Calculations on Si on Hf's site near the interface of monoclinic HfO2(001) on amorphous SiO2 (interface 1, 3.9 Å deep in monoclinic HfO2, 7 bonds to O) with DFT-HSE06 (remark: one site in one model; a metastable level; this method missed its lab check) yield an unrelaxed (vertical) level for charge -1→-2, measured up from the VBM of monoclinic HfO2 of 6.09 eV, a lattice relaxation energy following the vertical -1 → -2 transition of 1.23 eV, an unrelaxed (vertical) level for charge -2→-1, measured up from the VBM of monoclinic HfO2 of 3.26 eV, a lattice relaxation energy following the vertical -2 → -1 transition of 1.60 eV and an offset ΔQ of the potential energy minima in the configuration coordinate diagram, -1/-2 of 4.7 amu^½ Å.
With r²SCAN+rVV10, we obtain for one In atom on free-standing monolayer h-BN with a single B vacancy, at 6% biaxial tension (where it lands, in a periodic sheet of 71 atoms) an energy of the highest occupied state referenced to the atom-side vacuum level of -6.07 eV and a lowest unoccupied level relative to vacuum on the atom side of -1.84 eV.
With harmonic transition-state theory on RPBE//rev-vdW-DF2, we obtain for HCOOH* decomposition to HCOO* and H* on the (0001) face of ruthenium carrying 2.5 acetylacetonate groups per square nanometer (1.59 nm² cell, acac: acetylacetonate) (remark: any barrier to entering the layer is left out) a log10 of the unblocked reaction probability per gas-surface encounter at 300 °C (no blocking by the layer) of -9.6.
Calculations on the (Zr_Hf + C_O) complex in ferroelectric orthorhombic HfO2 (charge -1, spin 1/2, on the O site with 4 Hf at a mean 2.18 Å, about C1 symmetry, nucleus: O with 3 Hf at 2.02 to 2.16 Å, 2.84 Å from the atom with the most spin) with DD-PBE0 on HSE06 geometries (remark: this charge is never the stable one; the electron may be partly the host's own) yield a ¹⁷O isotropic hyperfine coupling constant of -6.29 MHz, a ¹⁷O anisotropic HFCC A_aniso (A∥ = A_iso + 2A_aniso) of -2.80 MHz, a ¹⁷O quadrupole coupling constant of 1.74 MHz and a N↑ − N↓ in the atom's Voronoi cell of 0.016 electrons.